First-principles data

When D019 YMg3 is calculated with HSEsol, the density of states within about 0.4 eV of the Fermi level is 0.621 states/eV per atom.

When a Si-for-Ge substitution (SiGe) in NiCoGe4 [Fmmm] (1 in 16) is calculated with DFT (PBEsol), the density of states within about 0.4 eV of the Fermi level is 0.384 states/eV per atom.

When neutral interstitial O (O_i) in NiO2F [C222_1] (32-atom cell) is calculated with hybrid DFT (HSE06), the density of states within about 0.4 eV of the Fermi level is 0.032 states/eV per atom, the spin polarisation near the Fermi level is 100 %, the net spin moment of the cell is 8 μB and the largest spin moment on one atom is 1.569 μB.

When a Ba-for-Y substitution (BaY) in ScYSb2 [R-3m] (1 in 7) is calculated with DFT (PBEsol), the density of states within about 0.4 eV of the Fermi level is 0.235 states/eV per atom.

We ran DFT (LDA) on Ti4SrO8 [R-3m] and found that its density of states within about 0.4 eV of the Fermi level is 0.625 states/eV per atom.

When neutral interstitial N (N_i) in Al5Pt4Rh [P4/m] (30-atom cell) is calculated with r²SCAN+SOC, the density of states within about 0.4 eV of the Fermi level is 0.277 states/eV per atom.

When a Ga-for-Si substitution (GaSi) (site 6 of 6) in Si3C4 [Imm2] (16.7% Ga) is calculated with rev-vdW-DF2, the density of states within about 0.4 eV of the Fermi level is 0.127 states/eV per atom.

We ran HISS on a neutral missing Sc atom (VSc) (site 1 of 3) in Sc5S7 [C2/m] (36-atom cell) and found that its density of states within about 0.4 eV of the Fermi level is 0.000 states/eV per atom.

When RhPt2 [I41/amd] is calculated with r²SCAN+rVV10, the density of states within about 0.4 eV of the Fermi level is 1.559 states/eV per atom.

When neutral interstitial Ca (Ca_i) in RhPdCaGe2 [I-4m2] (25-atom cell) is calculated with hybrid DFT (HSE06), the density of states within about 0.4 eV of the Fermi level is 0.328 states/eV per atom.

We ran DFT (r2SCAN) on Cu3Au13 [Amm2] and found that its density of states within about 0.4 eV of the Fermi level is 0.279 states/eV per atom.

When a Mn-for-Ti substitution (MnTi) in CuMoTiZr [F-43m] (1 in 8) is calculated with DFT (r2SCAN), the density of states within about 0.4 eV of the Fermi level is 0.706 states/eV per atom, the spin polarisation near the Fermi level is 4.43 %, the net spin moment of the cell is 4.728 μB and the largest spin moment on one atom is 3.786 μB.